Computed values

Task: estimate the harmonic transition-state theory on r2SCAN+rVV10//rev-vdW-DF2 result for cyclo[C(C(C)(CH₃))CHCHC(CH₃)CHCH]* + O* → cyclo[C(C(C)(CH₃))CHCHC(CH₂)CHCH]* + OH* on Ru(0001) (remark: the same calculation in rev-vdW-DF2 missed its lab check on barriers).
Answer: log10 of the forward rate constant in s⁻¹ at 200 °C, per site at unit coverages -4.1, log10 of the forward rate constant in s⁻¹ at 300 °C, per site at unit coverages -1.1, log10 of the forward rate constant in s⁻¹ at 400 °C, per site at unit coverages 1.0 and lg(k_rev/s⁻¹) at 300 °C, site-normalised, unit coverages 2.1

Q: What does harmonic transition-state theory on r2SCAN+rVV10//rev-vdW-DF2 give for PFO(ads) → PO(ads) + F(ads) on the Mo(110) surface (remark: the same calculation in rev-vdW-DF2 missed its lab check on barriers)?
A: The log10 of the rate constant of the forward reaction in s⁻¹ at 200 °C is 5.5, the log10 of the rate constant of the forward reaction in s⁻¹ at 300 °C is 6.8, the log10 of the rate constant of the forward reaction in s⁻¹ at 400 °C is 7.7 and the lg(k_rev/s⁻¹) at 300 °C, site-normalised, unit coverages is -0.3.